amorphous In-Ga-Zn oxide (In:Ga:Zn = 5:1:3), In atom (neighbours O at 2.14, 2.21, 2.21, 2.22, 2.22 and 2.46 Å; nearest metal Zn at 3.05 Å), defect-free, quenched sample 5 by r²SCAN (remark: not checked against measurements; a learned potential made the glass) -> initial-state In 1s binding-energy shift (relative to its element's mean in the defect-free film) 0.19 eV
indium zinc oxide (amorphous, 1 In per 1 Zn), In atom (bonded to 6 O; to 5 O without the defect; 2.75 Å from the defect) at interstitial H (charge -1; as a hydroxyl; nearest metals Zn at 2.5 Å, In at 2.6 Å, In at 2.8 Å, Zn at 2.8 Å and In at 3.5 Å) by r²SCAN (remark: not checked against measurements; a learned potential made the glass; it may ionize in a larger cell; metals trap two of the electrons, and in HSE06 such forms are almost never as stable as charge +1; includes a lasting rearrangement of the glass; without the cell's charged background, about 0.2 eV higher per unit of positive charge; with the core hole its sign may differ) -> initial-state In 1s binding-energy shift (relative to its element's mean in the defect-free film) 0.05 eV, initial-state In 1s binding-energy shift (relative to the same atom without the defect) -0.19 eV
amorphous In-Ga-Zn oxide (In:Ga:Zn = 3:1:1), In atom (bonded to 6 O; 3.76 Å from the defect) (the lower in shift of 2 such) at an O vacancy holding two H (charge 0; as two H on metals; the missing O was bonded to 4 In; nearest metals In at 2.1 Å, In at 2.2 Å, In at 2.4 Å, In at 2.6 Å and In at 3.8 Å) by r²SCAN (remark: not checked against measurements; a learned potential made the glass; the structure isn't a minimum in HSE06; with the core hole its sign may differ) -> initial-state In 1s binding-energy shift (relative to its element's mean in the defect-free film) -0.14 eV, initial-state In 1s binding-energy shift (relative to the same atom without the defect) -0.12 eV
amorphous phase of In-Ga-Zn-O with 10:1:1 cation stoichiometry, In atom (neighbours O at 2.08, 2.09 and 2.16 Å; H at 1.73 Å; nearest metal In at 3.35 Å; 1.73 Å from the defect) at an O vacancy holding one H (charge +1; as H on metal; the missing O was bonded to 4 In; nearest metals In at 2.0 Å, In at 2.5 Å, In at 2.6 Å, In at 3.4 Å and In at 4.2 Å) by r²SCAN (remark: not checked against measurements; a learned potential made the glass; without the cell's charged background, about 0.2 eV higher per unit of positive charge; with the core hole its sign may differ) -> initial-state In 1s binding-energy shift (relative to its element's mean in the defect-free film) 0.54 eV, initial-state In 1s binding-energy shift (relative to the same atom without the defect) -0.21 eV